formula & case & functional & remark & result \\
\hline
an O vacancy with added F near the interface of amorphous HfO2 on amorphous SiO2 & 2.7 Å into the amorphous HfO2 from interface 1 & r2SCAN & one site in one model; includes a wider rearrangement of the stack; not checked against measurements & fluorine binding energy with respect to interstitial F 4.7 Å into amorphous HfO$_{2}$ (positive = bound), Fermi level at the conduction-band minimum of amorphous HfO$_{2}$ 0.63 eV \\
clean Ni(111) single-crystal surface & ordered monolayer of the thiol C11H24S (R-SH → RS* + ½ H2, R = undecyl), 4.81 molecules per nm², 1 per cell & rev-vdW-DF2 & this kind of calculation missed its lab check; such changes were mostly too negative & work function change upon coating -1.80 eV \\